At the r²SCAN level, ordered Hf0.5Zr0.5Ni (#26) shows a K0 of 152 GPa.